Calculated properties

We ran hybrid DFT (HSE06) on Mg3Zn4CdS2Se2Te4 (P1, No. 1) and found that its Mg–neighbour distance averaged over the 4 closest atoms is 2.638 Å. We ran DFT (PBEsol) on Mg2Zn3SSe4 (P1, No. 1) and found that its Mg–neighbour distance averaged over the 4 closest atoms is 2.544 Å. We ran DFT (r2SCAN) on CdMg5Te6 (Cm) and found that its Mg–neighbour distance averaged over the 4 closest atoms is 2.798 Å. We ran DFT (r2SCAN) on Ba2SrMgSi2 (Pmc21) and found that its Mg–neighbour distance averaged over the 4 closest atoms is 3.017 Å.